amorphous InGaZnO₄, O atom (bonded to 1 In, 1 Ga and 1 Zn; 2.72 Å from the defect) at an O vacancy holding one H (charge -1; as H on metal; the missing O was bonded to 2 Ga and 1 Zn; nearest metals Zn at 1.6 Å, Ga at 1.8 Å, Ga at 1.9 Å, Zn at 3.2 Å and In at 3.3 Å) by HSE06 on r2SCAN geometries (remark: such values missed their lab check; a learned potential made the glass; it may ionize in a larger cell; metals trap two of the electrons, and in HSE06 such forms are almost never as stable as charge +1) => C_Q(¹⁷O) 4.29 MHz